Simulation summary

crystal	symmetry	system	functional	remark	(−1/0) defect level above the top of the valence band [eV]
α-quartz SiO2	P3_221	Zr substituting for Si complexed with a vacancy on the Si sublattice (Zr_Si–V_Si)	PBE0	Zr_Si–v_Si can rearrange into a lower defect	2.95